NbHf4C2N3 (Cm); DFT-HSE06; density of states within about 0.4 eV of the Fermi energy: 0.226 states/eV per atom
HfTiNb2Co2Si4 (Cm); DFT-HSE06; density of states within about 0.4 eV of the Fermi energy: 0.388 states/eV per atom; mixing energy relative to HfNbCoSi2 and TiNbCoSi2 in the C2/m structure: 4.787 meV/atom
Sc2HfPt9 (P4/mmm), neutral Pt vacancy (site 4 of 4), 24-atom cell; SCAN; density of states within about 0.4 eV of the Fermi energy: 0.458 states/eV per atom
AuCu2I2Br2 (Cmm2); DFT-HSE06; density of states within about 0.4 eV of the Fermi energy: 0.549 states/eV per atom
MoW4Ta2 (Cm); DFT-PBEsol; density of states within about 0.4 eV of the Fermi energy: 0.440 states/eV per atom
BaLaPt8B2 (P6/mmm), neutral C interstitial, 36-atom cell; DFT-r2SCAN; density of states within about 0.4 eV of the Fermi energy: 0.360 states/eV per atom
SnLaZn (I4/mmm); DFT-PBEsol (remark: doubtful: it relaxed to a cell whose proportions differ from the given one's by over 8%); density of states within about 0.4 eV of the Fermi energy: 0.582 states/eV per atom; modulus of rigidity (Hill average): 33.61 GPa; isotropic Young's modulus in the Voigt–Reuss–Hill (VRH) scheme: 85.41 GPa; Poisson's ratio (Voigt–Reuss–Hill average): 0.271; longitudinal acoustic velocity (polycrystalline average): 3.892 km/s; speed of sound (shear waves, polycrystal): 2.183 km/s
AlZnNi4Hf2 (P-3m1), Pb_{Al} defect, 1 of 4 replaced; DFT-PBEsol; density of states within about 0.4 eV of the Fermi energy: 0.604 states/eV per atom
Sc8C2BiPb3 (Amm2); DFT-r2SCAN; density of states within about 0.4 eV of the Fermi energy: 0.499 states/eV per atom; mixing energy relative to Sc4CPb2 and Sc4CBi2 in the I4/mmm structure: -4.853 meV/atom
BaInBi4 (F-43m), Sb substituting for Bi, 25% Sb; DFT-HSE06; density of states within about 0.4 eV of the Fermi energy: 0.393 states/eV per atom
Ti4WAl2C3 (R3m), neutral Ti vacancy (site 4 of 4), 40-atom cell; HISS; density of states within about 0.4 eV of the Fermi energy: 0.272 states/eV per atom
Bi3Ag2Au3 (P63/mcm), Cd_{Ag} defect, 1 of 8 replaced; HSEsol; density of states within about 0.4 eV of the Fermi energy: 0.316 states/eV per atom
Ir6NbTi5 (Immm), neutral V_{Ir} defect (next to 5 Ir, 2 Nb and 6 Ti), supercell size: 24 atoms; DFT-r2SCAN; density of states within about 0.4 eV of the Fermi energy: 0.659 states/eV per atom
Zr3Hf3CN5 (Pmm2), neutral Hf_{Zr} defect (site 3 of 3), supercell size: 24 atoms; DFT-r2SCAN; density of states within about 0.4 eV of the Fermi energy: 0.263 states/eV per atom
FeMg2O4 (Fddd); DFT-HSE06; density of states within about 0.4 eV of the Fermi energy: 0.125 states/eV per atom; spin polarization ratio near the Fermi energy: 99.96 %; largest on-site spin moment: 3.491 Bohr magnetons
Zn3PtSr2Ge4 (P-4m2), neutral Ge_{Zn} defect (5-fold site), supercell size: 30 atoms; DFT-PBEsol; density of states within about 0.4 eV of the Fermi energy: 0.305 states/eV per atom
V9Mn3Si4 (Pm-3m); DFT-r2SCAN; density of states within about 0.4 eV of the Fermi energy: 1.235 states/eV per atom; spin polarization ratio near the Fermi energy: 34.63 %; largest on-site spin moment: 1.474 Bohr magnetons
CuO (copper monoxide) (P42/mmc); HISS; density of states within about 0.4 eV of the Fermi energy: 0.400 states/eV per atom
Ni2HfSi2 (I4/mmm), Ag_{Hf} defect, 1 of 5 replaced; DFT-r2SCAN; density of states within about 0.4 eV of the Fermi energy: 0.515 states/eV per atom
CuCa4 (P-421c); DFT (LDA); density of states within about 0.4 eV of the Fermi energy: 0.965 states/eV per atom
PdRhCa2N (P4/mmm), neutral V_{Pd} defect, supercell size: 40 atoms; HISS (remark: doubtful: the average over energy may be far from the value at the Fermi level itself, and can even change the other way); density of states within about 0.4 eV of the Fermi energy: 0.316 states/eV per atom
Pt5YMg4 (P4/mmm); DFT-r2SCAN; density of states within about 0.4 eV of the Fermi energy: 0.293 states/eV per atom
Cu2RhBa (R3m); r2SCAN+D3(BJ)-ATM; density of states within about 0.4 eV of the Fermi energy: 0.528 states/eV per atom
GaNiYb (Pnma); SOGGA; density of states within about 0.4 eV of the Fermi energy: 0.624 states/eV per atom
ZnIr4Nb3 (P4/mmm); r2SCAN+rVV10; density of states within about 0.4 eV of the Fermi energy: 0.735 states/eV per atom
Al3CuMg3Ge2 (P31m); DFT-HSE06; density of states within about 0.4 eV of the Fermi energy: 0.225 states/eV per atom
alpha-tin(II) oxide (P4/nmm), Sb_{Sn} defect, 25% Sb doping; LDA (VWN); density of states within about 0.4 eV of the Fermi energy: 0.226 states/eV per atom
Mg2Sc3Hf (P4/mmm); r2SCAN+SOC; density of states within about 0.4 eV of the Fermi energy: 0.993 states/eV per atom
Ba3Al5 (P63/mmc); MS-B86bl; density of states within about 0.4 eV of the Fermi energy: 0.433 states/eV per atom
La4P3F (Cmmm), Se_{P} defect (site 2 of 2), 1 of 12 replaced; r2SCAN+rVV10 (remark: doubtful: the cells may differ in a second way, such as a distortion that only some of them made, so their differences needn't come from the stated change); density of states within about 0.4 eV of the Fermi energy: 0.426 states/eV per atom
Ag12In3Sn (Fmmm), neutral Ag vacancy (next to 8 Ag and 4 In), 32-atom cell; DFT-HSE06; density of states within about 0.4 eV of the Fermi energy: 0.292 states/eV per atom
RuO2 (ruthenia) (P42/mnm), Na_{Ru} defect, 1 of 8 replaced; DFT-r2SCAN; density of states within about 0.4 eV of the Fermi energy: 0.533 states/eV per atom